First-principles data

1. LaLu3S4F4 [Imm2]: DFT-PBEsol computed energy band gap 2.02 eV